ZnMo3Te4 (P1) | r2SCANh | theoretical minimum direct band gap: 1.17 eV | theoretical energy gap including spin-orbit interaction: 0.92 eV | theoretical density: 7.39 g cm⁻³ | energy above the convex hull of competing phases: 75 meV/atom
InPaO3 (Pm-3m) | r2SCANh | theoretical minimum direct band gap: 3.29 eV | theoretical energy gap including spin-orbit interaction: 2.93 eV | theoretical density: 7.86 g cm⁻³ | energy above the convex hull of competing phases: 176 meV/atom
CsSnSb (P63mc) | HSE06 | theoretical minimum direct band gap: 0.63 eV
GaSi3Se (P-3m1) | HSE06 | theoretical minimum direct band gap: 1.62 eV
In2GaSiS3 (P-3m1) | HSE06+D3 | theoretical minimum direct band gap: 1.51 eV | theoretical energy gap including spin-orbit interaction: 1.51 eV | theoretical density: 4.33 g cm⁻³ | energy above the convex hull of competing phases: 36 meV/atom
lanthanum gallium garnet (Ia-3d) | HSE06 | theoretical minimum direct band gap: 4.77 eV | theoretical energy gap including spin-orbit interaction: 4.76 eV
Ti3Nb3SbTe13 (R3m) | HSE06 | theoretical minimum direct band gap: 1.01 eV
Pb4Bi3Fe2Cr3O16 (Cm) | r2SCAN+U | theoretical minimum direct band gap: 1.51 eV | theoretical energy gap including spin-orbit interaction: 1.24 eV
GeSi (R-3m) | HSE06 | theoretical minimum direct band gap: 1.19 eV
IrSbAs (P21/c) | HSE06 | theoretical minimum direct band gap: 1.40 eV
KTaO2 (P63/mmc) | HSE06 | theoretical minimum direct band gap: 1.96 eV | theoretical energy gap including spin-orbit interaction: 1.96 eV
CuNb2HSe2S2 (Pmma) | HSE06+D3 | theoretical minimum direct band gap: 1.50 eV | theoretical energy gap including spin-orbit interaction: 0.75 eV | theoretical density: 6.21 g cm⁻³ | energy above the convex hull of competing phases: 46 meV/atom
AlSiCN (Pmc21) | HSE06 | theoretical minimum direct band gap: 3.94 eV
KCuHfTeSe2 (Cmcm) | HSE06 | theoretical minimum direct band gap: 0.56 eV | theoretical energy gap including spin-orbit interaction: 0.44 eV
La2NiO4 (P42/ncm) | r2SCAN+U | theoretical minimum direct band gap: 2.98 eV
BeAlSiO3N (Pca21) | HSE06 | theoretical minimum direct band gap: 4.38 eV
NdWN3 (Pna21) | r2SCANh (remark: 4f levels left out) | theoretical minimum direct band gap: 1.88 eV | theoretical energy gap including spin-orbit interaction: 1.86 eV
Li2In2AlGe2As (Cc) | HSE06 | theoretical minimum direct band gap: 0.82 eV
Au6SnGe3Si6P12 (R3m) | HSE06 | theoretical minimum direct band gap: 0.68 eV
Cu3GaAl2O6 (P-3m1) | HSE06 | theoretical minimum direct band gap: 3.93 eV | theoretical energy gap including spin-orbit interaction: 2.99 eV
NaLiMgAlBTe5 (C2221) | B3LYP | theoretical minimum direct band gap: 3.30 eV | theoretical density: 3.96 g cm⁻³
Pt2VO6 (C2/m) | r2SCAN+U | theoretical minimum direct band gap: 0.42 eV
Al2GeV2O10 (Cmcm) | r2SCAN+U | theoretical minimum direct band gap: 1.93 eV | theoretical energy gap including spin-orbit interaction: 1.85 eV
Ge7Si (P-43m) | r2SCANh | theoretical minimum direct band gap: 1.23 eV | theoretical energy gap including spin-orbit interaction: 0.83 eV | theoretical density: 5.01 g cm⁻³ | energy above the convex hull of competing phases: 3 meV/atom